Calculated properties

Formula  System  Functional  Remark  Removal energy (at the easiest site found, with any ligands taken from the surface) [eV]
initially bare tetragonal SrTiO3(001), SrO-ended, after adsorbing 14.9 HCl per nm²  removal of one surface atom as H2O(g), 1.21 nm² cell  rev-vdW-DF2//r2SCAN+rVV10  not checked against measurements; a lower structure may exist; a rebuilt layer, which a real surface needn't reach; an upper bound  0.83